Computed values

According to PBE, IrAl₅Cu intermetallic [P-6m2] (+4.5% biaxial strain in the (0001) plane, other dimensions held) has a density of states within about 0.4 eV of the Fermi level of 0.430 states/eV per atom and a mean in-plane stress, positive in tension of 7.420 GPa.

At the PBE+U level, the molybdenum tungsten selenide Mo₂WSe₉ [P-3m1] shows a density of states within about 0.4 eV of the Fermi level of 0.842 states/eV per atom.